Compound & System & Functional & Remark & Interfacial O–Si contact density (O in the film, Si in the electrode) [per nm²] & Shortest distance from a film oxygen atom to an electrode silicon atom [angstrom] & Average O(film)–Si(electrode) contact distance [angstrom] & Interfacial Zr–Si contact density (Zr in the film, Si in the electrode) [per nm²] & Shortest distance from a film zirconium atom to an electrode silicon atom [angstrom] & Average Zr(film)–Si(electrode) contact distance [angstrom] \\
\hline
CoSi₂(001)/t-ZrO₂(100)/CoSi₂(001) capacitor (P42/nmc film, Si-terminated electrodes) under short-circuit boundary conditions & 8 cation planes thick, clamped to the polar phase's lattice, pseudocubic indices, fourfold axis in the plane along the polar phase's long axis, fluorite-type CoSi2 strained to fit the film, abrupt single-domain model, at the wider of its two interfaces & r2SCAN+rVV10 & not checked against measurements; the film's middle turned polar; the film reconstructed here & 7.5 & 1.68 & 1.68 & 30.0 & 2.95 & 3.09 \\